Computed values

Crystal; Space group; Method; Remark; Result
Hf2Ta2CN3; Cmmm; MACE-MPA-0 (machine-learned potential); -; "Voigt–Reuss–Hill shear modulus 133.8 GPa; VRH Young's modulus 350.5 GPa; Hill-averaged Poisson ratio 0.310; longitudinal wave velocity of the polycrystalline aggregate 5.886 km s⁻¹; S-wave velocity of the polycrystalline material 3.090 km s⁻¹; elastic Debye temperature θD 456.5 K"
Al6TeSe5; C2/m; SevenNet-l3i5 (machine-learned potential); -; "Voigt–Reuss–Hill shear modulus 32.77 GPa; VRH Young's modulus 83.42 GPa; Γ-point frequency of the computational cell's topmost phonon branch 286.3 1/cm; ΔE_mix vs. Fm-3m AlTe and Fm-3m AlSe 2.416 meV/atom; Hill-averaged Poisson ratio 0.273; longitudinal wave velocity of the polycrystalline aggregate 4.817 km s⁻¹"
InAlSe2; C2/c; PET-OMAD-S (machine-learned potential); -; "Voigt–Reuss–Hill shear modulus 11.56 GPa; VRH Young's modulus 29.67 GPa; Hill-averaged Poisson ratio 0.284; longitudinal wave velocity of the polycrystalline aggregate 2.776 km s⁻¹; S-wave velocity of the polycrystalline material 1.526 km s⁻¹; elastic Debye temperature θD 173.0 K"
AgCu2AsSe4; I-42m; PET-MAD-S 1.6 (machine-learned potential); -; "Voigt–Reuss–Hill shear modulus 17.78 GPa; VRH Young's modulus 48.59 GPa; single-crystal elastic constant C11 76.83 GPa; single-crystal elastic constant C12 56.66 GPa; single-crystal elastic constant C13 52.27 GPa; single-crystal elastic constant C33 70.42 GPa"
Bi3SbO2Te4; Cm; MACE-MPA-0+D3(BJ) (machine-learned potential); -; "Voigt–Reuss–Hill shear modulus 16.85 GPa; VRH Young's modulus 44.25 GPa; Hill-averaged Poisson ratio 0.313; longitudinal wave velocity of the polycrystalline aggregate 2.849 km s⁻¹; S-wave velocity of the polycrystalline material 1.487 km s⁻¹; elastic Debye temperature θD 162.9 K"
NiPtBr6; R-3; DFT-PBEsol; not the ground state; "Voigt–Reuss–Hill shear modulus 20.67 GPa; VRH Young's modulus 52.39 GPa; single-crystal elastic constant C11 55.87 GPa; single-crystal elastic constant C12 15.38 GPa; single-crystal elastic constant C13 33.89 GPa; single-crystal elastic constant C33 78.44 GPa"
cooperite (PtS); -; DFT-PBEsol; -; "Voigt–Reuss–Hill shear modulus 33.82 GPa; VRH Young's modulus 94.33 GPa; single-crystal elastic constant C11 211.2 GPa; single-crystal elastic constant C12 66.19 GPa; single-crystal elastic constant C13 139.7 GPa; single-crystal elastic constant C33 326.8 GPa"
PtPd2Au; P4/mmm; EAM (force field); -; "Voigt–Reuss–Hill shear modulus 47.99 GPa; VRH Young's modulus 134.0 GPa; single-crystal elastic constant C11 259.9 GPa; single-crystal elastic constant C12 204.7 GPa; single-crystal elastic constant C13 191.3 GPa; single-crystal elastic constant C33 241.3 GPa"
Au3AgZn4; R-3m; PET-OMat-S (machine-learned potential); -; "Voigt–Reuss–Hill shear modulus 18.15 GPa; VRH Young's modulus 51.41 GPa; single-crystal elastic constant C11 149.6 GPa; single-crystal elastic constant C12 88.11 GPa; single-crystal elastic constant C13 70.85 GPa; single-crystal elastic constant C33 162.3 GPa"
LaIr2Ga2; I4/mmm; MACE-MPA-0 (machine-learned potential); -; "Voigt–Reuss–Hill shear modulus 46.17 GPa; VRH Young's modulus 121.0 GPa; single-crystal elastic constant C11 163.6 GPa; single-crystal elastic constant C12 75.79 GPa; single-crystal elastic constant C13 79.29 GPa; single-crystal elastic constant C33 160.8 GPa"
CdHg2Zn3Se6; P3m1; Stillinger-Weber (force field); -; "Voigt–Reuss–Hill shear modulus 25.42 GPa; VRH Young's modulus 66.77 GPa; single-crystal elastic constant C11 104.6 GPa; single-crystal elastic constant C12 45.32 GPa; single-crystal elastic constant C13 37.52 GPa; single-crystal elastic constant C33 90.09 GPa"
Y3TiRu4; P4/mmm; PET-OMat-S (machine-learned potential); -; "Voigt–Reuss–Hill shear modulus 44.95 GPa; VRH Young's modulus 120.4 GPa; single-crystal elastic constant C11 223.4 GPa; single-crystal elastic constant C12 78.48 GPa; single-crystal elastic constant C13 77.76 GPa; single-crystal elastic constant C33 210.6 GPa"
RbKBaSnI6; R3; MACE-MPA-0 (machine-learned potential); -; "Voigt–Reuss–Hill shear modulus 4.34 GPa; VRH Young's modulus 11.85 GPa; single-crystal elastic constant C11 21.49 GPa; single-crystal elastic constant C12 12.28 GPa; single-crystal elastic constant C13 12.47 GPa; single-crystal elastic constant C33 16.13 GPa"
La6SbPSe4; C2/m; PET-OMat-S (machine-learned potential); -; "Voigt–Reuss–Hill shear modulus 30.76 GPa; VRH Young's modulus 79.42 GPa; Hill-averaged Poisson ratio 0.291; longitudinal wave velocity of the polycrystalline aggregate 4.128 km s⁻¹; S-wave velocity of the polycrystalline material 2.240 km s⁻¹; elastic Debye temperature θD 241.1 K"
Zn5S3SeTe; Imm2; Stillinger-Weber (force field); -; "Voigt–Reuss–Hill shear modulus 31.47 GPa; VRH Young's modulus 84.50 GPa; Hill-averaged Poisson ratio 0.342; longitudinal wave velocity of the polycrystalline aggregate 5.298 km s⁻¹; S-wave velocity of the polycrystalline material 2.594 km s⁻¹; elastic Debye temperature θD 307.9 K"
TiVGaAl; Pmmm; MACE-MPA-0 (machine-learned potential); -; "Voigt–Reuss–Hill shear modulus 67.29 GPa; VRH Young's modulus 173.2 GPa; Hill-averaged Poisson ratio 0.287; longitudinal wave velocity of the polycrystalline aggregate 6.444 km s⁻¹; S-wave velocity of the polycrystalline material 3.523 km s⁻¹; elastic Debye temperature θD 474.6 K"